RbPt2 (Cmmm); r²SCAN; volume 24.2 Å³/atom
Ba₂BO₆N (Pmn2₁); r²SCAN; net moment 0.00 μB/atom
SnNa₂SeS₂ (Cc); r²SCAN; calculated band gap 2.00 eV
Sn₄In₂Au₃ (P3m1); r²SCAN; volume 24.6 Å³/atom
Ti₂ZrS₆ (P3̄1m); HSE; calculated band gap 0.94 eV
OsRb₂O₄ (P6̄2m); r²SCAN; Debye mean of the sound speeds 2.15 km/s; highest sound speed in any direction 6.25 km/s; lowest sound speed in any direction 1.46 km/s; acoustic impedance of a polycrystal 21.7 MRayl; least lattice thermal conductivity at 300 K by Cahill's model 0.62 W/(m K)
Be2AlCrO5 (Cc); GGA-PBE; shear modulus 119 GPa; Young's modulus 295 GPa
Li4CuAl3O8 (R-3m); r²SCAN; energy of formation -2.54 eV/atom
NaLaS2 (P-3m1); GW (G₀W₀@r2SCAN); calculated band gap 4.03 eV
UCsF₄ (Pnma); r²SCAN; calculated band gap 1.21 eV
Mn₂Ce (Fd3̄m); PBE, unrelaxed; mean altermagnetic splitting in PBE 0.103 eV; largest altermagnetic splitting in PBE 0.62 eV; spin polarisation of a current along its best direction in PBE 1 %; largest site moment in PBE 3.02 μB
PdCuK₂Cl₅ (P4/mmm); r²SCAN; net moment 0.00 μB/atom
CaO2 (C2/c), start: r²SCAN; G₀W₀@r2SCAN; least direct gap by G0W0 from r2SCAN 7.05 eV; excess of the least direct gap over the band gap by G0W0 from r2SCAN 0.68 eV
Hf₅Si₃B (P6₃/mcm); r²SCAN; volume 16.7 Å³/atom
CuSi₂P₃ (Cc); r²SCAN; energy of formation -0.28 eV/atom
Sc₂Ba₃O₅Br₂ (I4/mmm); HSE06+D3; calculated least direct gap 5.45 eV; density 5.61 g/cm³; energy above competing phases -13 meV/atom